We ran PBE on FeNiB2 [#38] (+2.4% biaxial strain parallel to (001)) and found that its a is 3.067 Å, its length of lattice vector b is 2.984 Å, its length of lattice vector c is 7.227 Å, its D_calc is 6.838 g/cc, its mean nearest-neighbour (NN) spacing is 1.956 Å and its shortest Fe–neighbor distance in the first coordination shell is 2.086 Å.
When K2BiNbO6 [#123] is calculated with PBEsol (remark: doubtful), the density of states within about 0.2 eV of the Fermi energy is 0.157 states/eV per atom.
We ran LDA on Ge4SSe3 [Pm] (-1% biaxial strain in the (001) plane) (remark: doubtful) and found that its harmonic average of the effective mass of holes over crystal directions is 0.298 m0.
When Li2NbAsO6 [#146] is calculated with MACE-MPA-0 (machine-learned potential) (remark: without LO-TO splitting), the maximum zone-center phonon frequency (no LO-TO splitting) is 689 cm-1.